First-principles data

gas-phase reaction Ir(Me-amd)(CO)2 + NH3 → Ir(NH2)(CO)2 + HMe-amd, Me-amd: N,N'-dimethylacetamidinato | transition-state theory on ωB97M-V//PBE0-D3(BJ) (remark: not checked against measurements; the saddle lies below the separated products; the reactants first form a complex; the barrier from the reactants' complex may be much higher) | log10 k_eff (s⁻¹) per molecule at 100 Pa co-reactant pressure and 200 °C -4.9 | log10 k_eff (s⁻¹) per molecule at 100 Pa co-reactant pressure and 300 °C -2.5 | log10 k_eff (s⁻¹) per molecule at 100 Pa co-reactant pressure and 400 °C -0.8
gas-phase reaction TiCp(OMe)3 + H2 → TiCpH(OMe)2 + MeOH | transition-state theory on CCSD(T)//PBE0-D3(BJ) (remark: not checked against measurements) | log10 k_eff (s⁻¹) per molecule at 100 Pa co-reactant pressure and 200 °C -13.1 | log10 k_eff (s⁻¹) per molecule at 100 Pa co-reactant pressure and 300 °C -10.2 | log10 k_eff (s⁻¹) per molecule at 100 Pa co-reactant pressure and 400 °C -8.2
the gas-phase reaction As(OtBu)3 + NH3 → As(NH2)(OtBu)2 + tBuOH | transition-state theory on r2SCAN-D4//PBE0-D3(BJ) (remark: not checked against measurements; the barrier from the reactants' complex may be much higher) | log10 k_eff (s⁻¹) per molecule at 100 Pa co-reactant pressure and 200 °C -13.5 | log10 k_eff (s⁻¹) per molecule at 100 Pa co-reactant pressure and 300 °C -10.8 | log10 k_eff (s⁻¹) per molecule at 100 Pa co-reactant pressure and 400 °C -8.9
gas-phase reaction WMe6 + H2O → WMe5(OH) + CH4 | transition-state theory on r2SCAN-D4//PBE0-D3(BJ) (remark: not checked against measurements; the barrier from the reactants' complex may be much higher) | log10 k_eff (s⁻¹) per molecule at 100 Pa co-reactant pressure and 200 °C -1.8 | log10 k_eff (s⁻¹) per molecule at 100 Pa co-reactant pressure and 300 °C -1.2 | log10 k_eff (s⁻¹) per molecule at 100 Pa co-reactant pressure and 400 °C -0.7
gas-phase reaction MgMe2 + H2O → MgMe(OH) + CH4 | transition-state theory on r2SCAN-D4//PBE0-D3(BJ) (remark: not checked against measurements; the reactants first form a complex; the barrier from the reactants' complex may be much higher; at the collision or kT/h limit) | log10 k_eff (s⁻¹) per molecule at 100 Pa co-reactant pressure and 200 °C 7.0 | log10 k_eff (s⁻¹) per molecule at 100 Pa co-reactant pressure and 300 °C 7.0 | log10 k_eff (s⁻¹) per molecule at 100 Pa co-reactant pressure and 400 °C 6.9
gas-phase reaction La(OiPr)3 + H2O → La(OH)(OiPr)2 + iPrOH | transition-state theory on PBE0-D3(BJ) (remark: not checked against measurements; the saddle lies below the separated products; the reactants first form a complex; the barrier from the reactants' complex may be much higher; at the collision or kT/h limit) | log10 k_eff (s⁻¹) per molecule at 100 Pa co-reactant pressure and 400 °C 6.9
the gas-phase reaction HfI4 + H2S → HfI3(SH) + HI | transition-state theory on ωB97M-V//PBE0-D3(BJ) (remark: not checked against measurements; the barrier from the reactants' complex may be much higher) | log10 k_eff (s⁻¹) per molecule at 100 Pa co-reactant pressure and 200 °C -4.6 | log10 k_eff (s⁻¹) per molecule at 100 Pa co-reactant pressure and 300 °C -3.2 | log10 k_eff (s⁻¹) per molecule at 100 Pa co-reactant pressure and 400 °C -2.2
gas-phase reaction Mo(EtCp)(CO)2(NO) + NH3 → Mo(NH2)(CO)2(NO) + EtCpH | transition-state theory on ωB97M(2)//PBE0-D3(BJ) (remark: not checked against measurements; the saddle lies below the separated products; the barrier from the reactants' complex may be much higher) | log10 k_eff (s⁻¹) per molecule at 100 Pa co-reactant pressure and 200 °C -17.7 | log10 k_eff (s⁻¹) per molecule at 100 Pa co-reactant pressure and 300 °C -14.2 | log10 k_eff (s⁻¹) per molecule at 100 Pa co-reactant pressure and 400 °C -11.7